First-principles data

Task: estimate the DFT (r2SCAN) result for the (010) surface of Ca2ZrO4 [Pbam] (ending in O over Ca).
Answer: empty surface state depth below E$_C$ 0.47 eV and mean in-plane tensile surface stress -1.3 N/m